formula  symmetry  case  method  remark  result
WC  P-6m2  Re migration by the interstitial mechanism  RPBE on r2SCAN geometries  not checked against measurements  migration energy in the (001) plane 1.76 eV; upper-bound activation energy for migration in three dimensions 3.81 eV; solution energy at the highest saddle point, relative to bulk Re 12.92 eV
rutile SnO$_{2}$  P4$_{2}$/mnm, tetragonal  zirconium–vacancy pair moving on the tin sublattice, path: the lowest for long-range travel, charge -4  HSE06  not checked against measurements  diffusion barrier 3.53 eV; migration volume ΔV$_{m}$ = ∂E$_{m}$/∂P -1.2 Å3; dE_m/dε for in-plane biaxial strain, (001) plane (ε > 0 in tension) -16 meV/%; lowest (signed) strain coefficient of the migration energy among orientations, under uniaxial tension along [100] -89 meV/%; (∂E$_{m}$/∂ε)_max over orientations, uniaxial stress along [100], tension positive 82 meV/%
wurtzite BeO  P63mc  Cd migration by the vacancy mechanism, path: the lowest for long-range travel within one plane, on Be's site, paired with a vacancy of Be, charge -2  r2SCAN  not checked against measurements  diffusion barrier 2.12 eV
TiSi$_{2}$  Cmcm, orthorhombic  nickel interstitial migration, axes a < c < b  PBEsol on r2SCAN geometries  not checked against measurements  migration energy in the (010) plane 3.28 eV; upper-bound activation energy for migration in three dimensions 3.68 eV; solution energy at the highest saddle point, relative to bulk Ni 3.30 eV
diffusion of the pair of substitutional S and a vacancy on Al sites along the (101)[010] symmetric tilt grain boundary in θ-CuAl2  -  -  RPBE  not checked against measurements; a path might leave an antisite behind; a lower structure of the clean boundary exists  migration barrier along [010] 0.98 eV; migration barrier along [$\bar{1}$01] 0.98 eV; minimum migration barrier over directions, relative to the bulk value 0.18 eV; migration barrier in the easiest direction minus the bulk's, plus the segregation energy -0.32 eV
MoC  P$\bar{6}$m2, hexagonal  rhodium diffusion via vacancies, on Mo's site, paired with a vacancy of Mo  optB86b-vdW on r2SCAN geometries  not checked against measurements; activation energies built on it missed their lab check  migration energy in the (001) plane 3.39 eV; upper-bound activation energy for migration in three dimensions 3.48 eV; energy of the highest solute–vacancy exchange transition state above the lowest-energy solute–vacancy pair 3.39 eV
MoN  Pnma, orthorhombic  osmium interstitial migration, axes b < c < a  r2SCAN  not checked against measurements; the perfect host can distort, which makes this less sure  migration energy along [010] 2.95 eV; migration energy in the (100) plane 3.16 eV; migration energy for three-dimensional diffusion 3.23 eV; solution energy at the highest saddle point, relative to bulk Os 11.35 eV
Ni2Al3  P-3m1  Cd migration by the vacancy mechanism, starting from Cd on Ni's site and a vacancy of Ni, whose lowest pair has Cd moved to Al's site  PBEsol on r2SCAN geometries  not checked against measurements; an upper bound; activation energies built on it missed their lab check  migration energy in the (001) plane 2.48 eV; upper-bound activation energy for migration in three dimensions 2.75 eV; energy of the highest solute–vacancy exchange transition state above the lowest-energy solute–vacancy pair 2.05 eV